Calculated properties

permingeatite (Cu3SbSe4), substitutional Si impurity at the Sb site, 1 in 4 | SCAN | electronic density of states near the Fermi level (within about 0.4 eV) 0.379 states/eV per atom
C11b niobium disilicide | DFT (LDA) | enthalpy of formation -0.5 eV atom⁻¹; vs experimental value: NbSi2 (P6222): formation enthalpy -32.1 kcal/mol (298 K)